Task: estimate the r2SCAN+rVV10 result for a (112) slab of WCd7As16 (I222, orthorhombic) (remark: perhaps lowered by a distortion).
Answer: surface energy σ 0.60 J/m²